Computed values

| formula | space group | functional | mixing energy relative to Y₄Sb₃Bi and Y₄P₃Bi in the Pm-3m structure [meV per atom] |
|---|---|---|---|
| Y₄Sb₂PBi | P4/mmm | r2SCAN | 47.96 |